First-principles data

Calculations on the reaction CH₄(a) → CH₃(a) + H(a) on Al-terminated γ-TiAl(110) with rev-vdW-DF2 (remark: not checked against measurements) yield a reaction energy for separately adsorbed reactants and products of 0.13 eV.
Calculations on the etch step F2(g) → F (on 1 O and 1 Ti) + F (on 1 Ti) (F2 breaking its F-F bond) on bare tetragonal SrTiO3(001), TiO2-ended (1.21 nm² cell) with ωB97M-V//r²SCAN+rVV10 (remark: not checked against measurements) yield a ΔE from the separated reactants to the product of -3.35 eV.
With RPBE//r²SCAN+rVV10, we obtain for the reaction Ru(EtCp)(NC4H4) → Ru(EtCp)* + NC4H4* (Ru(EtCp)(NC4H4) = (ethylcyclopentadienyl)(pyrrolyl)ruthenium) on bare C54 TiSi₂(001) surface (lateral cell area: 1.57 nm²) (remark: not checked against measurements; the slab has a lower form) a reaction energy with the products still adsorbed, referenced to the separated reactants of -1.96 eV.
Calculations on the dissociation of cyclo[C(CH₃)(SiH₃)CHCHCHCH]* into cyclo[C(CH₃)(SiH₂)CHCHCHCH]* and H* on Sc/Si-terminated ScSi(010) (c < a < b setting) with RPBE//rev-vdW-DF2 (remark: not checked against measurements; the program warned about an electronic state) yield a reaction energy for separately adsorbed reactants and products of -0.20 eV.
With r²SCAN+rVV10//rev-vdW-DF2, we obtain for the reaction Ru(Me-amd)2(CO)2* → Ru(Me-amd)2(CO)* + CO* on Ru(10-15) (Me-amd: N,N'-dimethylacetamidinate) (remark: this method puts whole depositions too far uphill) a reaction energy for separately adsorbed reactants and products of -1.11 eV.
Calculations on the reaction Cl* + AlMe2* → AlMe2Cl (ligand's removal by a reducing agent's fragment; following AlMe2Cl → AlMe2* + Cl*; the grafted Al is bonded to three Mo of the surface) on Mo(110) surface, no adsorbates or surface termination groups (1.12 nm² slab cell) with rev-vdW-DF2//r²SCAN+rVV10 (remark: not checked against measurements) yield a reaction energy to the separated products of 2.47 eV, a ΔE(ads. products), pre-desorption reaction energy of 0.45 eV and a desorption energy of the volatile product of 2.02 eV.
Calculations on the reaction [C4H10N]* + Hf(NMe2)4 → NMe2* + [C4H10N]Hf(NMe2)3 (Hf(NMe2)4 = tetrakis(dimethylamido)hafnium) at a full inhibitor layer of butylamine (bound by BuNH2 → C4H10N* + ½ H2; 6.1 per nm²), less one molecule per cell, on bare Cu(111) (1.48 nm² cell) with optB88-vdW//r²SCAN+rVV10 (remark: not checked against measurements) yield a reaction energy with the products still adsorbed, referenced to the separated reactants of 0.27 eV and an E(separated products) − E(separated reactants) of 0.50 eV.
Calculations on SiH₃* → SiH₂* + H* on the Si-terminated (101̄1) surface of hexagonal MoSi₂ with r²SCAN+rVV10//rev-vdW-DF2 (remark: not checked against measurements) yield a reaction energy for separately adsorbed reactants and products of -0.49 eV.
With optB88-vdW//rev-vdW-DF2, we obtain for the dissociation step *CH₂CH → *CH₂ + *CH on the (100) facet of CoSi terminated by both Co and Si (remark: not checked against measurements) a reaction energy for separately adsorbed reactants and products of 0.69 eV.
With r²SCAN+rVV10//rev-vdW-DF2, we obtain for the decomposition of chemisorbed or physisorbed AlFI₃ to surface-bound AlFI₂ and I on Al/Ir-terminated IrAl(110) (remark: this method puts whole depositions too far uphill; a bond is so stretched that an adsorbate may be little more than its pieces) a reaction energy for separately adsorbed reactants and products of -0.45 eV.
Calculations on the reaction [C4H9O]* + Ru(tmm)(CO)3 → [C4H9O]Ru(tmm)(CO)2* + CO (Ru(tmm)(CO)3 = tricarbonyl(trimethylenemethane)ruthenium) at a full inhibitor layer of butanal (bound by butanal + H* → C4H9O*; 3.0 per nm²), less one molecule per cell, on hydroxylated m-ZrO₂(1̄11), bridging OH coverage 4.5 nm⁻² (lateral cell area: 1.33 nm²) with HSE06-D3(BJ)//r²SCAN+rVV10 (remark: not checked against measurements; the separated products may be too high) yield an E(separated products) − E(separated reactants) of 1.18 eV.
With r²SCAN+rVV10, we obtain for the reaction [C3H8Si]H* + RuO4 → [C3H8Si]ORuO2(OH)* at a full inhibitor layer of (dimethylamino)trimethylsilane (bound by SiMe3(NMe2) + H* → SiC3H9* + C2H7N; 0.7 per nm²) on SiOCH model surface of methylated a-SiO₂ (2.8 Si-CH₃/nm², 1.4 OH/nm²) (lateral cell area: 1.45 nm²) (remark: not checked against measurements; one patch of a glass that a learned potential made; the slab may have a lower form) a reaction energy with the products still adsorbed, referenced to the separated reactants of -0.88 eV.
Calculations on the reaction Ti(N(CH3)2)2(NH2)* + H* → Ti(N(CH3)2)(NH2)* + HN(CH3)2* on N/Ti-terminated TiN(100) with rev-vdW-DF2 (remark: this method puts whole depositions too far uphill) yield a reaction energy for separately adsorbed reactants and products of 0.20 eV.
With rev-vdW-DF2//r²SCAN+rVV10, we obtain for the reaction [C4H9O3P]H* + Ru(EtCp)2 → [C4H9O3P]Ru(EtCp)* + EtCpH (Ru(EtCp)2 = bis(ethylcyclopentadienyl)ruthenium) at a full inhibitor layer of butylphosphonic acid (bound by BuPO3H2 + OH* → PC4H10O3* + H2O; 5.4 per nm²) on amorphous Al₂O₃ surface with an OH density of 7.2 nm⁻² (lateral cell area: 1.11 nm²) (remark: not checked against measurements; one patch of a glass that a learned potential made; the reference layer relaxed to a lower form; the separated products may be too high; the slab has a lower form) an E(separated products) − E(separated reactants) of 2.60 eV.
Calculations on the reaction cyclo[C(CHCH3)CHCHCHCH]* → cyclo[C(CHCH2)CHCHCHCH]* + H* on Ir(211) with rev-vdW-DF2 (remark: not checked against measurements) yield a reaction energy for separately adsorbed reactants and products of -0.57 eV.
Calculations on the reaction O-H* + SiH4 → O-SiH3* + H2 on amorphous Si₂N₂O surface terminated with 1.7 NH₂, 3.4 OH and 3.4 NH groups per nm² (lateral cell area: 1.18 nm²) with optB88-vdW//r²SCAN+rVV10 (remark: not checked against measurements; its edge-sharing tetrahedra may be unusually reactive; one patch of a glass that a learned potential made; the gaseous product is hardly bound there; the slab has a lower form) yield a reaction energy with the products still adsorbed, referenced to the separated reactants of -1.00 eV.
Calculations on the decomposition of chemisorbed or physisorbed CH₃CO to surface-bound CH₃C and O on Ni/Si-terminated NiSi(111) with r²SCAN+rVV10//rev-vdW-DF2 (remark: not checked against measurements) yield a reaction energy for separately adsorbed reactants and products of -0.85 eV.
With rev-vdW-DF2, we obtain for the reaction SiClCH₂CHCH₂(a) → SiCH₂CHCH₂(a) + Cl(a) on RhSi(011) in the MnP structure with Si termination (axes b < a < c) (remark: not checked against measurements) a reaction energy for separately adsorbed reactants and products of -0.07 eV.
Calculations on the decomposition of chemisorbed or physisorbed AlH₃Br to surface-bound AlH₂Br and H on Al/Sc-terminated Al₃Sc(111) with rev-vdW-DF2 (remark: this method puts whole depositions too far uphill) yield a reaction energy for separately adsorbed reactants and products of -0.45 eV.
Calculations on the reaction SiH3* + H* → SiH2* + H2(g) (elimination from an adsorbed fragment; the group's H leaves with the other site's H) at two neighbouring rebonded atoms at a step's foot (Si-SiH3 and Si-H) on otherwise H-covered Si(001)-2×1 with rebonded SB steps (4.73 nm² cell) with HSE06-D3(BJ)//r²SCAN+rVV10 with a ωB97M-V cluster correction (remark: not checked against measurements) yield a reaction energy to the separated products of 1.37 eV, a ΔE(ads. products), pre-desorption reaction energy of 1.29 eV and a desorption energy of the volatile product of 0.08 eV.
Calculations on Rh(CH₂CHCHCH₂)(ads) → Rh(CH₂CHCCH₂)(ads) + H(ads) on the Rh(111) surface with rev-vdW-DF2 (remark: this method puts whole depositions too far uphill) yield a reaction energy for separately adsorbed reactants and products of -0.14 eV.
With RPBE//rev-vdW-DF2, we obtain for SiIOCH(CH₂N(CH₃)₂)(CH₃)* → SiOCH(CH₂N(CH₃)₂)(CH₃)* + I* on the Si-terminated NiSi₂(111) surface (remark: not checked against measurements) a reaction energy for separately adsorbed reactants and products of -0.11 eV.
With optB88-vdW//rev-vdW-DF2, we obtain for the elementary step SiH₃Br* + * → SiH₃* + Br* on TaSi₂(101̄2) with Si termination (remark: not checked against measurements) a reaction energy for separately adsorbed reactants and products of -1.14 eV.
With HSE06-D3(BJ)//r²SCAN+rVV10, we obtain for the reaction [C6H6N]* + MoCl5 → Cl* + [C6H6N]MoCl4 at a full inhibitor layer of aniline (bound by aniline + OH* → C6H6N* + H2O; 4.2 per nm²), less one molecule per cell, on amorphous HfO₂ surface with an OH density of 6.7 nm⁻² (lateral cell area: 1.19 nm²) (remark: not checked against measurements; in the adsorbed product the ligand only bridges to the surface; one patch of a glass that a learned potential made) a reaction energy with the products still adsorbed, referenced to the separated reactants of -1.23 eV.
Calculations on the reaction Cl* + H* → HCl(g) (recombinative desorption) at neighbouring atoms of two dimers in one row (Si-Cl and Si-H) on otherwise clean Si0.25Ge0.75(001)-2×1 (2.51 nm² cell) with rev-vdW-DF2//r²SCAN+rVV10 (remark: not checked against measurements; one random arrangement of the alloy) yield a reaction energy to the separated products of 2.41 eV, a ΔE(ads. products), pre-desorption reaction energy of 2.12 eV and a desorption energy of the volatile product of 0.29 eV.
Calculations on Ta(CH₃O)₃N* → Ta(CH₃O)₃* + N* on ε-TaN(101̄1) (N-terminated) with r²SCAN+rVV10//rev-vdW-DF2 (remark: this method puts whole depositions too far uphill) yield a reaction energy for separately adsorbed reactants and products of 0.89 eV.
With rev-vdW-DF2//r²SCAN+rVV10, we obtain for the reaction Ge-H* + AsH3 → Ge-AsH2* + H2 on H-terminated Si₀.₅Ge₀.₅(100)-(2×1) (one H per dimer atom) (lateral cell area: 1.22 nm²) (remark: not checked against measurements; one random arrangement of the alloy) a reaction energy with the products still adsorbed, referenced to the separated reactants of -0.59 eV, an E(separated products) − E(separated reactants) of -0.55 eV and a ΔE_des (gaseous product) of 0.04 eV.
Calculations on the decomposition of chemisorbed or physisorbed CH₂OH to surface-bound CHOH and H on Co/Si-terminated CoSi₂(110) with optB88-vdW//rev-vdW-DF2 (remark: not checked against measurements) yield a reaction energy for separately adsorbed reactants and products of 0.35 eV.
With r²SCAN+rVV10//rev-vdW-DF2, we obtain for the decomposition of adsorbed SiH₂N(C(CH₃)(NCH₃))(CH₃) to adsorbed SiHN(C(CH₃)(NCH₃))(CH₃) and adsorbed H over Co(0001) (remark: not checked against measurements) a reaction energy for separately adsorbed reactants and products of -0.06 eV.
Calculations on the reaction SiH2* → SiH* + H* (decomposition of an adsorbed fragment; the group's H moves to a surface Ge atom that is two bonds from its site) bridging the two atoms of one dimer (Ge and Ge) on otherwise clean Ge(001)-2×1 (2.56 nm² cell) with HSE06-D3(BJ)//r²SCAN+rVV10 (remark: not checked against measurements) yield a reaction energy of 0.32 eV.
With optB88-vdW//r²SCAN+rVV10, we obtain for the reaction O-H* + TiCl4 → O-TiCl3* + HCl on disordered RuO2 layer on Ru(0001), with 3.8 OH per nm² (a model of ruthenium's native oxide) (1.57 nm² cell) (remark: not checked against measurements; a structure isn't fully relaxed; its electronic state is in doubt; one patch of a glass that a learned potential made; other bonds change too) a reaction energy with the products still adsorbed, referenced to the separated reactants of -0.89 eV and an E(separated products) − E(separated reactants) of -0.51 eV.
With r²SCAN+rVV10, we obtain for the reaction Si-O + H2O → Si-OH + H-O of one molecule with one Si-O bond in SiOCN (amorphous, 11 at% H, model formula Si₄₀O₄₀N₁₈C₁₀H₁₄) (at a representative 1.66 Å Si–O bond, attacked Si coordinated by 2 O, 1 N and 1 C, leaving O by 2 Si, Si–O–Si angle 120°) (remark: this method missed its lab check on reaction energies; the glass is a bond-switching model; the attacked bond doesn't fully break) a ΔE_r with respect to the isolated gas molecule and the empty glass host (exothermic if < 0) of 0.97 eV.